Compound & Space group & System & Functional & Remark & Calculated band gap [eV] & observed \\
\hline
AgGaSeTe & P4mm & - & DFT-LDA & - & 0.00 & - \\
YTaS4 & P-4m2 & - & HSEsol & doubtful: the step to a band edge, which was taken from another method's bands, may not hold here & 0.25 & - \\
WTiGe2Si2 & P4mm & - & r2SCAN meta-GGA & - & 0.00 & - \\
NbZrN2 & P4/mmm & with the lattice vectors of HfZrN2 & r2SCAN meta-GGA & - & 0.00 & - \\
SrLaGaO4 & I4mm & - & GW (G₀W₀@PBE) & - & 5.23 & - \\
hexagonal close-packed Sn & - & - & DFT (PBE) & - & 0.00 & Sn (α (gray tin), Fd-3m): band gap 0.0 eV (zero-gap) \\
TiMo & Cmmm & +1% equibiaxial strain in (001) & revPBE & - & 0.00 & - \\
AlB5N6 & P-6m2 & - & DFT-LDA & - & 3.48 & - \\
SnZnO2 & Pm & - & r²SCAN+D3(BJ) & - & 0.24 & - \\
orthorhombic perovskite CsPbCl3 & - & with the lattice vectors of CsPbBr3 & DFT (PBE) & - & 3.25 & - \\
zinc blende InAs & - & +2% strain along the [001] axis, no transverse cell relaxation & DFT (PBEsol) & - & 0.00 & unstrained InAs (zincblende, F-43m): band gap 0.35 eV (300 K) \\
wurtzite ZnS & P63mc & - & DFT (PBE) & - & 2.08 & band gap 3.91 eV (2H, 2 K, gap at Gamma) \\